Q: What does DFT (r2SCAN) give for Ti3VRh4 (I4/mmm) (remark: doubtful: the cell and its end members may not have kept one structure)?
A: The energy of mixing from TiRh and VRh in the P4/mmm structure is -5.044 meV/atom.